Simulation summary

r2SCAN meta-GGA predicts that cubic Zn4Pt9Mg12 (space group No. 216) has a magnetization M of 0.00 Bohr magnetons per atom.
r2SCAN meta-GGA predicts that PaRu2Al (space group Fm-3m) has a magnetization M of 0.00 Bohr magnetons per atom.
r2SCAN meta-GGA gives Pr2O3 (space group Ia-3) (remark: 4f moments left out) a magnetization M of 0.00 Bohr magnetons per atom.
HSE06 hybrid DFT gives monoclinic Sr2Si3O8 (space group No. 4) a magnetization M of 0.00 Bohr magnetons per atom.
r2SCAN meta-GGA predicts that rhombohedral Ni9Sr2B6 (space group No. 167) has a magnetization M of 0.00 Bohr magnetons per atom.
HSEsol predicts that tetragonal Ta2MgN4 (space group No. 91) has a magnetization M of 0.00 Bohr magnetons per atom.
r²SCAN+rVV10 predicts that trigonal Sc3CsTe4 (space group No. 164) has a magnetization M of 0.00 Bohr magnetons per atom.
r2SCAN meta-GGA predicts that tetragonal Ag2Os3Er5 (space group No. 123) (remark: 4f moments left out) has a magnetization M of 0.00 Bohr magnetons per atom.
r2SCAN meta-GGA predicts that cubic RuCeRa2O6 (space group No. 225) has a magnetization M of 0.00 Bohr magnetons per atom.
r²SCAN+rVV10 gives orthorhombic GaZnAsTe (space group No. 31) a magnetization M of 0.00 Bohr magnetons per atom.
r2SCAN meta-GGA predicts that tetragonal WO3 (space group No. 130) has a magnetization M of 0.00 Bohr magnetons per atom.
r2SCAN meta-GGA gives Pt2InSb (space group P-6m2) a magnetization M of 0.00 Bohr magnetons per atom.
r2SCAN meta-GGA predicts that monoclinic PbB2O4 (space group No. 14) has a magnetization M of 0.00 Bohr magnetons per atom.
r2SCAN meta-GGA gives tetragonal CoNi2Si (space group No. 123) a magnetization M of 0.00 Bohr magnetons per atom.
r²SCAN+rVV10 gives hexagonal Hf8Tl3Pb3B4Bi2 (space group No. 187) a magnetization M of 0.00 Bohr magnetons per atom.
r²SCAN+rVV10 gives TeO3 (space group R-3c) a magnetization M of 0.00 Bohr magnetons per atom.
r2SCAN meta-GGA predicts that orthorhombic Pt3Ni5Fe4 (space group No. 35) has a magnetization M of 1.39 Bohr magnetons per atom.
r²SCAN+U predicts that orthorhombic Al2Cu2O5 (space group No. 33) has a magnetization M of 0.00 Bohr magnetons per atom.
r²SCAN+rVV10 gives Ga7AlO12 (space group R-3) a magnetization M of 0.00 Bohr magnetons per atom.
r2SCAN meta-GGA predicts that monoclinic RuNa7K8C16 (space group No. 6) (remark: the magnetic order is undecided) has a magnetization M of 0.09 Bohr magnetons per atom.
r2SCAN meta-GGA predicts that In2Al5N4 (space group R3m) has a magnetization M of 0.00 Bohr magnetons per atom.
HSE06 hybrid DFT gives hexagonal SiC (space group No. 173) a magnetization M of 0.00 Bohr magnetons per atom.
r²SCAN+rVV10 gives Zn2GaGeSiAs5 (space group C2221) a magnetization M of 0.00 Bohr magnetons per atom.
r2SCAN meta-GGA gives monoclinic Mo8Ni7LiO32 (space group No. 3) a magnetization M of 0.00 Bohr magnetons per atom.
r2SCAN meta-GGA gives tetragonal BiAgOs2Hf3 (space group No. 129) a magnetization M of 0.00 Bohr magnetons per atom.
r2SCAN meta-GGA gives tetragonal Fe4Ge2B (space group No. 140) a magnetization M of 1.35 Bohr magnetons per atom.
r2SCAN meta-GGA gives cubic FeMnSi2 (space group No. 225) a magnetization M of 0.12 Bohr magnetons per atom.
r2SCAN meta-GGA predicts that trigonal SiOS3 (space group No. 144) has a magnetization M of 0.00 Bohr magnetons per atom.
r2SCAN meta-GGA gives monoclinic In3Pt3Ni2Zr5Sb2 (space group No. 5) a magnetization M of 0.00 Bohr magnetons per atom.
r²SCAN0 predicts that orthorhombic Mg8TeO32S7 (space group No. 35) has a magnetization M of 0.00 Bohr magnetons per atom.
HSE06+D3 predicts that monoclinic WSn3S5 (space group No. 7) has a magnetization M of 0.00 Bohr magnetons per atom.
r²SCAN+rVV10 predicts that NaLi11Cu5AuSn6 (space group P3m1) has a magnetization M of 0.00 Bohr magnetons per atom.